r²SCAN+rVV10 run on a-SiO2 with a surface OH coverage of 4.1 per nm², methoxo(methyl)bis(methylcyclopentadienyl)hafnium adsorbed on a full inhibitor layer of (dimethylamino)trimethylsilane (bound by SiMe3(NMe2) + H* → SiC3H9* + C2H7N; 2.8 per nm²), 1.45 nm² cell (remark: not checked against measurements; one patch of a glass that a learned potential made; the slab has a lower form) finished: molecular adsorption energy (negative if bound) = -0.70 eV